Computed values

## Si dangling-bond site (backing atoms Si, Si, O) with incorporated chlorine in the vicinity of the interface of HfSiO₄ with (001)-oriented Si, interface 2 (lower Si(001) face in contact with HfSiO₄), 0.6 Å into the Si
DFT-r2SCAN results
remark: one site in one model; the site was built around H, so may be tight; a lower structure may be missing; not checked against measurements
passivation energy relative to Cl₂ molecules (negative if exothermic) with the Fermi level at Si midgap: -2.45 eV
HCl passivation energy E_pass with 1/2 H₂ evolved (EF = Ev + Eg/2 of Si, exothermic if negative): -1.48 eV